Calculated properties

MnOBr + Br⁺ + 2e⁻ channel in the electron ionization of gas-phase MnOBr2
functional: PBE0-D3(BJ)//ωB97X-D3(BJ)
remark: not checked against measurements
0 K thermochemical limit for the reaction: 14.02 eV

dissociation of ZrOCl into ZrCl and O in the gas phase
functional: r2SCAN-D4//ωB97X-D3(BJ)
remark: not checked against measurements; a ground state's spin is unsure
BDE at 0 K: 7.82 eV

CH3CHCH2(ads) → CH3CHCH(ads) + H(ads) on the W(110) surface
functional: r2SCAN+rVV10//rev-vdW-DF2
remark: the same calculation in rev-vdW-DF2 missed its lab check
activation energy from the adsorbed reactant: 0.30 eV
TS energy vs. gas-phase reactant: -1.89 eV

amorphous indium zinc oxide with an atomic In:Zn ratio of 1:1, O atom (bonded to 2 In and 2 Zn; 2.96 Å from the defect) at interstitial H (charge -1; as a hydroxyl; nearest metals Zn at 2.2 Å, Zn at 2.4 Å, In at 2.6 Å, In at 2.6 Å and In at 2.7 Å)
functional: HSE06 on r2SCAN geometries
remark: such values missed their lab check; a learned potential made the glass; metals trap two of the electrons, and in HSE06 such forms are almost never as stable as charge +1; includes a lasting rearrangement of the glass
C_Q (e²qQ/h) of ¹⁷O: 2.47 MHz

the reaction CH3NH* → CH3N* + H* on Ni/Si-terminated NiSi(111)
functional: harmonic transition-state theory on optB88-vdW//rev-vdW-DF2
remark: the same calculation in rev-vdW-DF2 missed its lab check on barriers
log10(k_f/s⁻¹) at 200 °C: 5.3
log10(k_f/s⁻¹) at 300 °C: 6.4
log10(k_f/s⁻¹) at 400 °C: 7.3
log10 of the reverse reaction rate per site in s⁻¹ at unit coverages and 300 °C: 3.7

F atom loss on electron ionization of gaseous C5F12 leaving a rearranged CF3CFCF2CF2CF3⁺ cation and 2 free electrons, parent molecule: perfluoropentane
functional: PBE0-D3(BJ)//ωB97X-D3(BJ)
0 K thermochemical limit for the reaction: 14.00 eV

an O vacancy near the interface of amorphous HfO2 on amorphous InGaZnO4, 1.9 Å into the amorphous HfO2 from interface 1, total charge +2, reaction: H in the O vacancy + H on a nearby anion → the vacancy + H2
functional: r2SCAN + harmonic transition-state theory
remark: one path at one site in one model; the reactants have a lower arrangement; only H's modes are counted; no tunnelling; not checked against measurements
ratio of forward rate constants for H and D, k_f(H)/k_f(D), at 125 °C: 4.0
ratio of forward rate constants for H and D, k_f(H)/k_f(D), at 400 °C: 2.4

amorphous InGaZnO4 quenched at 270 K/ps, O atom (bonded to 1 In and 3 Ga; 3.76 Å from the defect) at an O vacancy holding one H (charge +1; as H on metal; the missing O was bonded to 1 In, 1 Ga and 1 Zn; nearest metals Ga at 2.0 Å, In at 2.1 Å, Zn at 2.7 Å, In at 3.1 Å and Ga at 3.4 Å)
functional: r²SCAN
remark: such values missed their lab check; a learned potential made the glass
C_Q (e²qQ/h) of ¹⁷O: 2.21 MHz
asymmetry parameter of the nuclear quadrupole interaction: 0.71

Si(111):H with one H on every top-layer Si atom, plus 10.4 adsorbed H per nm², reaction 1/2 H2(g) → H(surface), 1.15 nm² cell
functional: r2SCAN+rVV10
remark: this method missed its lab check on metals; a rebuilt layer, which a real surface needn't reach
average ΔE of reaction over the coverage range from zero to the present coverage: 0.10 eV
mean differential reaction energy over the coverage step from 6.9 per nm² to this coverage: 0.05 eV

a-Ta2O5 slab with 4.7 surface OH per nm², MoO2Cl2 adsorbed on a full inhibitor layer of acetic acid (bound by AcOH + OH* → C2H3O2* + H2O; 3.9 per nm²), 1.27 nm² cell
functional: HSE06-D3(BJ)//r2SCAN+rVV10
remark: not checked against measurements; one patch of a glass that a learned potential made; the slab has a lower form
E_ads of the molecule (negative = bound): -1.42 eV

CCHCCHO(ads) → CCHCCO(ads) + H(ads) on the Ru(10-15) surface
functional: harmonic transition-state theory on rev-vdW-DF2
remark: this method missed its lab check on barriers
log10(k_f/s⁻¹) at 200 °C: 3.6
log10(k_f/s⁻¹) at 300 °C: 5.2
log10(k_f/s⁻¹) at 400 °C: 6.4
log10 of the reverse reaction rate per site in s⁻¹ at unit coverages and 300 °C: 4.8

adsorbed palladium cluster of 6 atoms on single-layer WSe2, unreacted with the surface
functional: r2SCAN+rVV10
remark: this method missed its lab check
energy of the heaped or upright form less the flat-lying form: -0.31 eV

HfO2 on Si(001) with an interfacial SiO2 layer, Si atom (bonded to 1 H at 1.46 Å and 3 O at 1.61 to 1.62 Å; bonded to the added H; 2.9 Å into the amorphous SiO2 from the SiO2/HfO2 interface nearest the channel's upper face) at interstitial H (charge -1; 2.2 Å into the amorphous SiO2 from the Si/SiO2 interface at the channel's upper face) in a stack
functional: HSE06 ΔSCF
remark: atoms' shifts narrowly missed their lab check; one small model of the interface; includes a wider rearrangement of the stack; the frozen core made Si's shifts 12% too large in test molecules
Si 2p CLS vs. the same atom with the defect absent: -0.40 eV

gaseous PI3, name: phosphorus triiodide
functional: CCSD(T)//ωB97X-D3(BJ)
vertical ionisation energy (VIE): 8.93 eV

O vacancy with added 2 H near the interface of amorphous SiO2 on amorphous InGaZnO4 (model 2), 5.7 Å into the amorphous SiO2 from interface 2
functional: r²SCAN
remark: one site in one model; one charge is only metastable; the passivant doesn't stay bonded at the defect; includes a wider rearrangement of the stack; an unsure charge correction; the same calculation in HSE06 missed its lab check
+4/+2 trap level above the valence band edge of amorphous InGaZnO4: 1.99 eV

a-Si2N2O with NH2, OH and NH surface densities of 1.7, 3.4 and 3.4 nm⁻², reaction N-H* + MoCl5 → N-MoCl4* + HCl at a full inhibitor layer of (dimethylamino)trimethylsilane (bound by SiMe3(NMe2) + H* → SiC3H9* + C2H7N; 2.5 per nm²), 1.18 nm² cell
functional: optB88-vdW//r2SCAN+rVV10
remark: not checked against measurements; its edge-sharing tetrahedra may be unusually reactive; one patch of a glass that a learned potential made; the slab has a lower form
transition-state energy relative to the separated reactants: -0.01 eV
transition-state energy relative to the adsorbed state: 0.74 eV
shift of the transition-state energy by the inhibitor, inhibited less uninhibited surface, each at its best site: 0.50 eV
reaction energy including product desorption, relative to the separated reactants: 0.28 eV

wurtzite gallium mononitride in P6_3mc, Au_i center, with the pure elements as reservoirs
functional: HSE
remark: a lower state may be missing; not checked against measurements
defect formation energy at mid-gap: 7.09 eV
equilibrium charge state for a mid-gap Fermi level: 1 e
formation energy E_f of the defect with charge +1 for a Fermi level at the top of the valence band: 5.48 eV
formation energy E_f of the defect with charge 0 for a Fermi level at the top of the valence band: 8.66 eV

hydroxylated monoclinic HfO2(-111), with 2.3 terminal OH and 2.3 bridging OH per nm², band of the bend of OH bonded to two Hf (the 2nd highest in wavenumber of 4 such; one mode per cell) at the reacting site before the step (O)2HfCl2* + H2O → (O)2HfCl(OH)* + HCl (earlier: HfCl4 binds at O-H and loses Cl as HCl, then the grafted group loses Cl as HCl to another O-H), 1.3 nm² cell
functional: GGA-PBEsol
remark: not checked against measurements; rough, from few k-points
infrared intensity per cell, sum of the two in-plane polarizations: 85 km/mol

ZrCp(NMe2)3 adsorbed on bare anatase TiO2(101), coverage 0.52 per nm², intact
functional: r2SCAN+rVV10
shortest interfacial Zr-O bond, adsorbate Zr to substrate O: 2.35 Å
shortest interfacial N-Ti bond, adsorbate N to substrate Ti: 2.08 Å
largest change in Zr-N bond length on adsorption: 0.335 Å
largest change in Zr-C bond length on adsorption: 0.083 Å
largest change in C-N bond length on adsorption: 0.029 Å

B in place of Ga at the 180° domain wall on (21-30) in wurtzite GaN, an IDB* with a kink every 2½ cells, whose step moves those kinks, charge 0, one defect per 87 Å² of wall
functional: r2SCAN+rVV10
minimum B bond length at the lowest-energy domain-wall site: 1.63 Å
QTAIM (Bader) net charge of B at its lowest-energy position at the domain wall: 2.21 e
distance from B to its nearest bonded neighbor in the preferred domain: 1.65 Å
net Bader charge of B in the lower-energy domain: 2.20 e

a single Co adatom on one layer of pseudomorphic Co on Cu(111)
functional: RPBE
remark: not checked against measurements; the added element's arrangement is assumed
lowest hopping diffusion barrier: 0.096 eV

electron-impact cracking of AlH(OH2) gas to Al(OH2)⁺ + H + 2e⁻
functional: B2GP-PLYP-D3(BJ)//ωB97X-D3(BJ)
remark: not checked against measurements; a structure keeps a stray imaginary mode
0 K thermochemical limit for the reaction: 8.01 eV

W(001)/Hf0.5Zr0.5O2 (orthorhombic)/W(001) + 6.0 O/nm², W atom (bonded to 3 O at 1.98 to 2.39 Å and 7 W at 2.75 to 3.31 Å; in the electrode's outer plane that the polarization points away from) in a stack
functional: LAK ΔSCF on r2SCAN geometries
remark: atoms' shifts narrowly missed their lab check; one small model of the interface; the stack has a lower, rebuilt form
W 4f7/2 XPS peak position in binding energy (E_F = 0, calibrated to one measured peak): 31.98 eV
ΔE_B(W 4f) relative to the mean line inside the electrode: 0.95 eV

(111) surface of TiN with a full oxygen overlayer where the next nitrogen layer would lie and hydrogen on every third oxygen atom, C atom (in C5H14AlO; bonded to 3 H and Al; one of 2 alike) of reacted AlMe2(OiPr) (turned into C5H14AlO (with H from the slab, on O)), coverage 1.08 per nm²
functional: PBEsol ΔSCF on r2SCAN+rVV10 geometries
remark: its lab check passed, but had no case like this; an idealized termination; other products may be lower; the hole is probably overscreened in this small cell
BE(C 1s) relative to the Fermi edge with single-line experimental calibration: 284.49 eV